Task: estimate the DFT-r2SCAN result for InMg2PN4 (Pmn21, no. 31).
Answer: net spin moment 0.0 μB/atom

Q: What does DFT-r2SCAN give for Nb2TiC2 (C2/c, no. 15)?
A: The net spin moment is 0.0 μB/atom.

Task: estimate the r2SCAN+rVV10 result for Ga5P3Se3 (Cc, no. 9).
Answer: net spin moment 0.0 μB/atom

Q: What does r2SCAN+D4 give for AsSeS (C2/m)?
A: The net spin moment is 0.0 μB/atom.

Q: What does DFT-r2SCAN give for Zr2MnMgO6 (R3, no. 146)?
A: The net spin moment is 0.0 μB/atom.

Q: What does DFT-r2SCAN give for Ge3Sb4O12 (I-43d, no. 220)?
A: The net spin moment is 0.0 μB/atom.

Task: estimate the DFT-r2SCAN result for Pd5V4 (I4/mmm, no. 139).
Answer: net spin moment 0.0 μB/atom

Q: What does r2SCAN+rVV10 give for Hf2TiO6 (P42/mnm)?
A: The net spin moment is 0.0 μB/atom.

Q: What does DFT-r2SCAN give for Pd2LuSi (Pnma, no. 62)?
A: The net spin moment is 0.0 μB/atom.

Task: estimate the DFT-r2SCAN result for Zr5Si3N (P63/mcm, no. 193).
Answer: net spin moment 0.0 μB/atom

Q: What does DFT-r2SCAN give for AlB2-type scandium diboride?
A: The net spin moment is 0.0 μB/atom.

Q: What does DFT-r2SCAN give for Cr2ThSi2 (I4/mmm, no. 139)?
A: The net spin moment is 0.0 μB/atom.

Q: What does PBE0 give for Cd2K2Ge2O7 (P-31m, no. 162)?
A: The net spin moment is 0.0 μB/atom.

Task: estimate the r2SCANh result for Ba2CaTeO6 (Fm-3m).
Answer: net spin moment 0.0 μB/atom

Q: What does DFT-r2SCAN give for monoclinic wolframite scandium niobate?
A: The net spin moment is 0.0 μB/atom.

Q: What does DFT-r2SCAN give for GaZnPS (R3m, no. 160)?
A: The net spin moment is 0.0 μB/atom.

Q: What does r2SCAN+rVV10 give for Al4Zn2Sr (Cmmm, no. 65)?
A: The net spin moment is 0.0 μB/atom.

Q: What does HSEsol give for LiLa2NbO6 (P21/c)?
A: The net spin moment is 0.0 μB/atom.

Q: What does DFT-r2SCAN give for RuTaO4 (Cmmm) (remark: the magnetic order is undecided)?
A: The net spin moment is 0.2 μB/atom.

Task: estimate the r2SCAN+rVV10 result for SnMg2Sc (I4/mmm, no. 139).
Answer: net spin moment 0.2 μB/atom

Q: What does r2SCAN+U give for V2CuBaO7 (Pnma, no. 62) (remark: the magnetic order is undecided)?
A: The net spin moment is 0.1 μB/atom.

Task: estimate the r2SCAN+rVV10 result for In5ZnHo (P4/mmm, no. 123) (remark: 4f moments left out).
Answer: net spin moment 0.0 μB/atom

Q: What does r2SCANh give for ZnBa2TeO6 (Fm-3m, no. 225)?
A: The net spin moment is 0.0 μB/atom.

Task: estimate the DFT-r2SCAN result for NbNi4Au (F-43m).
Answer: net spin moment 0.0 μB/atom

Q: What does r2SCANh give for Cu2AlBSe4 (I-4)?
A: The net spin moment is 0.0 μB/atom.

Task: estimate the DFT-r2SCAN result for Gd2TiO5 (Pnma) (remark: the magnetic order is undecided).
Answer: net spin moment 0.0 μB/atom

Q: What does DFT-r2SCAN give for BiK3O4 (P-1, no. 2)?
A: The net spin moment is 0.0 μB/atom.

Q: What does DFT-r2SCAN give for Ga4Rh4Na3 (I-43m, no. 217)?
A: The net spin moment is 0.0 μB/atom.

Task: estimate the DFT-r2SCAN result for Zn2Y4O (C2/m, no. 12) (remark: the magnetic order is undecided).
Answer: net spin moment 0.3 μB/atom

Q: What does r2SCAN+rVV10 give for PdTl2Se2 (Pbam, no. 55)?
A: The net spin moment is 0.0 μB/atom.

Q: What does DFT-r2SCAN give for CuGeAsTe (Pmn21)?
A: The net spin moment is 0.0 μB/atom.

Task: estimate the DFT-r2SCAN result for MnSrSbF (P4/nmm, no. 129).
Answer: net spin moment 0.0 μB/atom